First-principles data

Compound & Symmetry & Method & Result \\
\hline
La$_5$Al$_2$Ge$_2$ & Cmce & DFT-r2SCAN & average Bader volume of La 26.3 Å3; average Bader volume of Al 34.1 Å3; average Bader volume of Ge 36.5 Å3 \\
BaSr$_2$CaPt & P4/mmm & DFT-r2SCAN & imaginary dielectric function ε$_2$ (interband only) at 0.5 eV 32; imaginary dielectric function ε$_2$ (interband only) at 0.75 eV 32; imaginary dielectric function ε$_2$ (interband only) at 1 eV 29; imaginary dielectric function ε$_2$ (interband only) at 1.25 eV 23; imaginary dielectric function ε$_2$ (interband only) at 1.5 eV 15; imaginary dielectric function ε$_2$ (interband only) at 2 eV 6.4 \\
Na2SrLaF8 & I-4m2 & DFT-r2SCAN & volume 15.1 Å3/atom \\
Pt$_2$Cu$_3$ & R$\bar{3}$m & DFT-r2SCAN & reflectance at 450 nm 58 %; reflectance at 550 nm 67 %; reflectance at 633 nm 73 %; reflectance at 650 nm 73 % \\